DFT results

TiF4 on amorphous HfO2 with 6.7 OH/nm², adsorbed without dissociation, 0.84/nm² / rev-vdW-DF2//r2SCAN+rVV10 (remark: not checked against measurements; partly dissociated, with a bond stretched by over 18%; one small patch, and a learned potential made the glass; a bond of the surface opens) / E_ad (negative values indicate attraction to the surface) -1.99 eV
α-cristobalite SiO2(101) with 4.9 single silanols per nm², band of the C-O stretch of CO bonded to Mo (the higher in wavenumber of 2 such; one mode per cell) at the reacting site after the step Mo(CO)6 → Mo(CO)5* + CO, 1.6 nm² cell / rev-vdW-DF2 (remark: the product may have lower forms) / avg. bond length (stretching bonds) 1.158 angstrom
reaction Mo(PhEt)2(g) + 16 H2O2(g) → Mo(s) + 16 CO2(g) + 26 H2(g), PhEt: ethylbenzene / r2SCAN+rVV10//rev-vdW-DF2 (remark: this method missed its lab check, putting depositions too far uphill) / electronic contribution to the reaction energy -39.38 eV / free energy of reaction, ΔG_r, at 200 °C and a partial pressure of 1 bar for each gas -58.43 eV / free energy of reaction, ΔG_r, at 300 °C and a partial pressure of 1 bar for each gas -61.37 eV / free energy of reaction, ΔG_r, at 400 °C and a partial pressure of 1 bar for each gas -64.35 eV
adsorbed CH3O on the (10-11) surface of ruthenium, A = 0.93 nm² / rev-vdW-DF2 / work function for an areal density of 1.1 adsorbates per nm² 4.55 eV / adsorbate Bader charge, averaged over the adlayer, at 1.1 adsorbates/nm² -0.46 e / work function for an areal density of 3.2 adsorbates per nm² 3.97 eV / adsorbate Bader charge, averaged over the adlayer, at 3.2 adsorbates/nm² -0.49 e / work function for an areal density of 4.3 adsorbates per nm² 3.87 eV / adsorbate Bader charge, averaged over the adlayer, at 4.3 adsorbates/nm² -0.48 e